| compound | symmetry | case | method | interatomic separation r(Pb-As) for the 4 As atoms closest to Pb [angstrom] |
|---|---|---|---|---|
| zincblende AsIn | F$\bar{4}$3m | $\mathrm{Pb_{In}}$, net charge +1 e | r²SCAN | 2.72 |